Simulation summary

O6PtRuSr in P312, trigonal, evaluated at temperature T = 300 K by r2SCAN => median group velocity of heat-carrying phonons along the direction of highest thermal conductivity 2.0 km s⁻¹, median τ_ph (heat carriers, highest-κ direction) 9.3 ps
CuMgO2 in I41/amd, tetragonal, evaluated at temperature T = 600 K by r2SCAN => median phonon group velocity (heat-carrying modes, minimum-κ direction) 3.5 km s⁻¹, median τ of heat-carrying phonons along the direction of lowest κ 48 ps